## MnCdO$_{2}$ in P4/mmm, No. 123
LDA results
remark: not the ground state
average DOS within approximately ±0.2 eV of the Fermi level: 0.153 states/eV per atom
Fermi-surface average of v$_{F}$: 3.152 10⁵ m/s
electron spin polarization in an energy window around E$_{F}$: 64.67 %
largest atomic spin magnetic moment: 4.431 μ_B